DFT results

r²SCAN+rVV10 gives MoCl5 adsorbed on a full inhibitor layer of 1,2,4-triazole (bound by triazole → C2H3N3*; 2.6 per nm²) on bare Mo(110) (1.54 nm² cell) a closest approach of the molecule's Cl to any surface Mo atom of 2.52 Å, a shortest molybdenum–nitrogen distance, from the molecule to an inhibitor of 2.25 Å, an elevation of the precursor's Mo above the highest non-hydrogen atom of the undisturbed layer of 1.3 Å and a q_Bader of the adsorbed molecule of -1.20 e.

r²SCAN+rVV10 predicts that MoCl5 adsorbed on a full inhibitor layer of ethanol (bound by EtOH + OH* → C2H5O* + H2O; 3.4 per nm²) on amorphous MoO₃, OH coverage 4.1 nm⁻² (native MoOx model) (1.46 nm² supercell) (remark: one patch of a glass that a learned potential made) has a closest approach of the molecule's Cl to any surface Mo atom of 2.53 Å, a closest approach of the molecule's Mo to any surface O atom of 1.82 Å, an elevation of the precursor's Mo above the highest non-hydrogen atom of the undisturbed layer of 0.7 Å and a q_Bader of the adsorbed molecule of -0.29 e.